Calculated properties

Calculations on a cubic TiN(100) contact to orthorhombic RuAs₂(010), fit 3 with r2SCAN+rVV10 with HSE06 band edges (remark: this method failed a lab check: a barrier's change between two metals on one substrate) yield a barrier height ΦBn of 0.0208 eV and a barrier height ΦBp of 0.977 eV.
With r2SCAN+rVV10 with HSE06 band edges, we obtain for trigonal Hf₂N₂S(0001) on a 6H SiC(0001)A substrate, fit 2 a hole barrier from Hf₂N₂S into SiC of 0.684 eV and an electron barrier from SiC into Hf₂N₂S of -0.481 eV.